compound  space group  method  formation energy from the elements [eV atom⁻¹]
Lu12Ta3MoO28  P1  r2SCAN  -3.58